Simulation summary

Q: What does r2SCAN+rVV10 give for C18H24CuN2O16S2 (space group P-1)?
A: The mean Bader charge on nitrogen atoms is -1.42 e, the mean Bader charge on hydrogen atoms is 0.36 e, the mean Bader charge on copper atoms is 1.29 e, the mean Bader charge on carbon atoms is 0.39 e, the mean Bader charge on oxygen atoms is -1.28 e and the mean Bader charge on sulfur atoms is 3.21 e.

Q: What does r2SCAN+rVV10 shifted to the HSE06 gap give for BiSb₂Te₆Tl₃ (space group C2/m)?
A: The calculated blueshift of the absorption onset from the bandgap is 0.45 eV, the absorption threshold for vertical transitions at α = 10 μm⁻¹ is 1.27 eV, the absorption coefficient at 589 nm from direct transitions is 120 per μm and the theoretical maximum power conversion efficiency of a 0.5 μm thick solar cell from direct absorption is 8.1 %.

Q: What does r2SCAN give for FeMn₃ (space group Pmmm)?
A: The elastic constant C44 is 105 GPa, the elastic constant C55 is 65.6 GPa and the elastic constant C66 is 111 GPa.

Q: What does HSE06 give for TlOsTaO6 (space group Cm)?
A: The calculated bandgap energy is 0.9 eV.

Q: What does r2SCAN+rVV10 give for La₆PS₅ (space group C2/m)?
A: The shear modulus is 45.2 GPa, the tensile modulus is 115 GPa, the Poisson ratio (ν) is 0.27, the calculated density is 5.53 g/cm3, the K is 85.4 GPa and the Ranganathan–Ostoja-Starzewski anisotropy index is 1.9.

Task: estimate the r2SCAN+rVV10 result for La₂NiSe (space group Cmcm).
Answer: DOS at the Fermi level 0.61 per eV per atom

Q: What does r2SCAN give for CoAlAm3S7 (space group P63)?
A: The formation energy from the elements is -1.6 eV atom⁻¹.

Q: What does r2SCAN give for NbTiWZn (space group P4mm)?
A: The ρ × λ (worst axis) is 15.1 ×10⁻¹⁶ Ω m².